First-principles data

* amorphous HfO2 with 6.7 OH per nm², surface Hf atom (bonded to 6 O, and to O of the adsorbate; 3.2 Å below the adsorbate-free surface's top heavy atom) beside intact adsorbed EtCOOH, coverage 0.84 per nm²: r2SCAN+rVV10 (remark: one small patch, and a learned potential made the glass) shortest Hf–O bond 2.01 Å, d_max(Hf–O) 2.25 Å, substrate–adsorbate bond distance d(Hf–O) 2.34 Å